Si hopping along O-Si⁴⁺-O at a Si(001)/SiO2 interface, model A (around 18: Si-O-Si 144° and 154°) by HSE06 (VASP, on relaxed structures, arrangements: 3, test path: True) -> migration barrier 2.01 eV
S hop along Si2+–O–Si4+ (Si(001)/SiO2 interface, model A, crossing 27, θ(Si–O–Si) = 161°) by HSE06 -> migration barrier 1.59 eV
O hopping along Si⁰-Si²⁺-O at a Si(111)/SiO2 interface, model D (entry 21: Si-Si 2.40 Å, Si-O-Si 129°) at -1.5% strain by HSE06 -> migration barrier 6.41 eV
B hopping along Si¹⁺-O-Si⁴⁺ at a Si(110)/SiO2 interface, model A (across 34: Si-O-Si 164°) at +0.7% strain by HSE06 (VASP, on relaxed structures, repeats: 2x1x1) -> migration barrier 1.09 eV
P hopping along Si⁰-Si²⁺-O at a Si(110)/SiO2 interface, model E (entry 30: Si-Si 2.35 Å, Si-O-Si 138°) by PET-MAD (a learned potential) -> migration barrier 1.39 eV
Si²⁺–O–Si⁴⁺ diffusion path of Sb across bridge #5 (130° angle at O) at the Si(111)–SiO2 interface (model A) with +0.4% applied strain by r²SCAN (CP2K, relaxed, arrangements: 3) -> migration barrier 0.52 eV